Calculated properties

NbSbI (R3m) by PBE+D3(BJ) -> ρ 7.166 g/cc, average nearest-neighbor distance 2.845 angstrom, a-axis lattice constant 3.377 angstrom, lattice parameter c 24.05 angstrom, average of the 3 shortest interatomic distances from the I site 2.794 angstrom
HfZrS₃O (Pm) by GGA-PBE -> ρ 5.346 g/cc, average nearest-neighbor distance 2.316 angstrom
fluorite-type cobalt disilicide (Fm-3m), ε_biax = -1.5% in the (001) plane by GGA-PBE -> ρ 5.019 g/cc, average nearest-neighbor distance 2.313 angstrom, shortest bond length from Si to its first coordination sphere 2.313 angstrom, longest center-to-vertex distance in the Si coordination polyhedron 2.313 angstrom, lattice strain Δd/d0 of the (001) planes 2.063 %; vs experimental value: unstrained CoSi2 (cubic, Fm-3m): density 4.95 g/cm³
ordered Cd₀.₇₅Hg₀.₂₅Se₀.₇₅Te₀.₂₅ (P3m1) by GGA-PBEsol -> ρ 6.276 g/cc, average nearest-neighbor distance 2.665 angstrom, a-axis lattice constant 4.386 angstrom, lattice parameter c 14.33 angstrom, average of the 4 shortest interatomic distances from the Hg site 2.738 angstrom
tantalum tungsten nitride Ta₂WN₃ (P-62m) by GGA-PBEsol -> ρ 14.66 g/cc, average nearest-neighbor distance 2.050 angstrom, a-axis lattice constant 5.160 angstrom, lattice parameter c 2.886 angstrom, average of the 3 shortest interatomic distances from the W site 1.998 angstrom
SrMnSb2 (I-4m2), at 8 GPa by r²SCAN -> ρ 6.521 g/cc, average nearest-neighbor distance 2.914 angstrom, average of the 12 shortest interatomic distances from the Sr site 3.389 angstrom
Cu₃BrI₂ (Cm), Cm configuration by GGA-PBE -> ρ 5.458 g/cc, average nearest-neighbor distance 2.557 angstrom, a-axis lattice constant 7.315 angstrom, b-axis length 12.67 angstrom, lattice parameter c 7.301 angstrom, β (conventional cell) 109.5 deg
magnesium copper oxide Mg₃CuO₄ (Pm-3m) by GGA-PBEsol -> ρ 4.492 g/cc, average nearest-neighbor distance 2.100 angstrom, a-axis lattice constant 4.200 angstrom, average of the 6 shortest interatomic distances from the Cu site 2.100 angstrom
ordered Mg₀.₅Zn₀.₅O (P3m1), P3m1 atomic arrangement with 17% mixed pairs by GGA-PBE -> ρ 4.112 g/cc, average nearest-neighbor distance 1.996 angstrom, a-axis lattice constant 3.297 angstrom, lattice parameter c 15.66 angstrom
Y2Al3BN6 (Cm) by GGA-PBEsol -> ρ 4.202 g/cc, average nearest-neighbor distance 1.839 angstrom, a-axis lattice constant 11.95 angstrom, b-axis length 3.251 angstrom, lattice parameter c 7.340 angstrom, β (conventional cell) 101.5 deg
Pb7S4Se3 (R-3m), R-3m order with 43% unlike pairs by GGA-PBE -> ρ 7.619 g/cc, average nearest-neighbor distance 3.029 angstrom, a-axis lattice constant 4.307 angstrom, lattice parameter c 73.88 angstrom
Ga5P2As2Sb (R3m) by LDA -> ρ 5.110 g/cc, average nearest-neighbor distance 2.394 angstrom, a-axis lattice constant 3.970 angstrom, lattice parameter c 48.71 angstrom, average of the 4 shortest interatomic distances from the Ga site 2.435 angstrom
HfSi4C5 (P3m1) by GGA-PBE -> ρ 5.033 g/cc, average nearest-neighbor distance 1.922 angstrom, a-axis lattice constant 3.183 angstrom, lattice parameter c 13.20 angstrom, average of the 4 shortest interatomic distances from the Hf site 2.110 angstrom
barium strontium oxide BaSr₂O₃ (P-3m1), P-3m1 atomic arrangement with 17% mixed pairs by GGA-PBEsol -> ρ 5.509 g/cc, average nearest-neighbor distance 2.618 angstrom, a-axis lattice constant 3.707 angstrom, lattice parameter c 18.27 angstrom
L12 MgAg₃, ε_biax = +1.5% in the (001) plane by GGA-PBEsol -> ρ 8.423 g/cc, average nearest-neighbor distance 2.879 angstrom, shortest bond length from Mg to its first coordination sphere 2.879 angstrom, longest center-to-vertex distance in the Mg coordination polyhedron 2.928 angstrom, lattice strain Δd/d0 of the (001) planes -1.922 %
intermetallic TlAlBi₂ (P4/mmm) by GGA-PBE -> ρ 9.236 g/cc, average nearest-neighbor distance 3.428 angstrom, a-axis lattice constant 4.848 angstrom, lattice parameter c 4.967 angstrom, average of the 12 shortest interatomic distances from the Al site 3.456 angstrom